K3SeO4H [P-43m] was studied in DFT (r2SCAN), where its volumetric mass density equals 2.495 g/cm3, its average nearest-neighbor distance equals 2.150 Å, its unit cell dimension a equals 5.582 Å and its mean distance d$_{avg}$ of the 6 nearest atoms from the K site equals 2.776 Å.